First-principles data

SbSiTe₄ in P3, no. 143 by r²SCAN+rVV10 => E_form -0.09 eV atom⁻¹
ScZrN in P3m1, no. 156, no spin by DFT-r2SCAN => E_form -1.28 eV atom⁻¹
Ge2MoO7 in P21 by r²SCAN+rVV10 => E_form -1.95 eV atom⁻¹
Y₂O₃ in R3, no. 146 by DFT-r2SCAN => E_form -3.57 eV atom⁻¹; vs observed: Y2O3 (cubic, Ia-3): formation enthalpy = -455.4 kcal/mol (298 K)
CoGa2 in P4/mmm by DFT (LDA) => E_form -0.30 eV atom⁻¹
KGaSe2 in I-4m2 by r²SCAN+rVV10 => E_form -1.07 eV atom⁻¹
LaNiGe3 in I4mm by DFT-r2SCAN => E_form -0.64 eV atom⁻¹
SrMg₅Ge₃ in Pnma, no. 62 by DFT-r2SCAN => E_form -0.44 eV atom⁻¹